Compound; Symmetry; System; Theory; Remark; Result
corundum (alumina); -; Na-on-Al substitution (Na_Al), ground-state structure at each charge state q; HSE06; "the supercell may bias an open shell's anisotropy; not checked against measurements"; "thermodynamic transition level ε(0/-1) relative to the valence band maximum at a hydrostatic volumetric strain of -1.5% 1.173 eV; thermodynamic transition level ε(0/-1) relative to the valence band maximum at a hydrostatic volumetric strain of +1.5% 1.184 eV; (0/-1) charge transition level above the VBM at -2% biaxial strain in the (001) plane 1.172 eV; (0/-1) charge transition level above the VBM at +2% biaxial strain in the (001) plane 0.984 eV; ε(0/-1) − E_VBM for the lowest-energy orientation under [100] uniaxial stress at -1% strain 1.184 eV; ε(0/-1) − E_VBM for the lowest-energy orientation under [100] uniaxial stress at +1% strain 1.131 eV"
wurtzite aluminum nitride; P63mc; complex formed by a N monovacancy and an O-on-N substitution (V_N–O_N), ground-state structure at each charge state q; HSE06; "its two charges lie on unlike sites or axes; not checked against measurements"; "thermodynamic transition level ε(0/-1) relative to the valence band maximum at a hydrostatic volumetric strain of -1.5% 4.772 eV; thermodynamic transition level ε(0/-1) relative to the valence band maximum at a hydrostatic volumetric strain of +1.5% 4.689 eV; (0/-1) charge transition level above the VBM at -2% biaxial strain in the (001) plane 4.850 eV; ε(0/-1) − E_VBM for the lowest-energy orientation under [100] uniaxial stress at -1% strain 4.789 eV; ε(0/-1) − E_VBM for the lowest-energy orientation under [100] uniaxial stress at +1% strain 4.730 eV"